Computed values

triclinic K2ZnCr4O14·2H2O (P-1), p-type carriers; r²SCAN + SOC (remark: The holes are so heavy that they may hop rather than move in bands, which the calculation assumes); absolute Seebeck coefficient S(T = 600 K) at doping level N = 1e+18 cm⁻³ 813 uV/K; absolute Seebeck coefficient S(T = 600 K) at doping level N = 1e+19 cm⁻³ 615 uV/K; absolute Seebeck coefficient S(T = 600 K) at doping level N = 1e+20 cm⁻³ 416 uV/K; absolute Seebeck coefficient S(T = 600 K) at doping level N = 1e+21 cm⁻³ 219 uV/K